DFT results

Crystal; Space group; System; Theory; Remark; Result
triclinic Hf₂TiSe₃S₃; P1; at a pressure of 4.5 GPa; PET-OMAD-S+D3(BJ) (machine-learned potential); without LO-TO splitting; highest phonon wavenumber at q = 0 (without LO–TO splitting) 348 1/cm
Ba2NF; R-3m; +2.4% biaxial strain in the (0001) plane, other dimensions held; PBEsol; -; "E(ε) − E(0) 10.01 meV/atom; average in-plane stress (σ_xx + σ_yy)/2 (tensile > 0) 2.859 GPa"
LiZn2InO4; I-42m; -; PBEsol; -; formation enthalpy -1.58 eV per atom
W2VSe4Te2; P3m1; -; rVV10; -; "density of states N(E) averaged over approximately E_F ± 0.2 eV 0.223 states/eV per atom; electron spin polarization in an energy window around E_F -14.68 %; maximum spin magnetic moment on a single atom 0.860 μB"
γ-Nb₄N₃; I4/mmm; -; HSE06; -; density of states N(E) averaged over approximately E_F ± 0.2 eV 0.302 states/eV per atom
Co2Pd3Pt3; Fmmm; -; EAM (force field); -; Debye temperature Θ_D from the average sound velocity 307.4 K
NaLi3B2F10; C2/m; +0.5% biaxial strain in the (001) plane; PBEsol; -; calculated minimum direct energy gap 7.392 eV
rhombohedral Rb₃LuCl₆; R3̄; -; r²SCAN+D3(BJ)-ATM; -; effective mass of electrons 0.48 m_e